Task: estimate the r2SCAN+rVV10 result for the (010) surface of Ba3Mg2Sb4 (C2/m) (ending in Ba3Mg2Sb4 over Ba3Mg2Sb4).
Answer: tensile surface stress τ averaged over in-plane directions 0.2 N/m

Task: estimate the r2SCAN result for a (0 1 1)-oriented CsCN5 surface (No. 14) (top layer N, then CsN).
Answer: tensile surface stress τ averaged over in-plane directions 0.2 N/m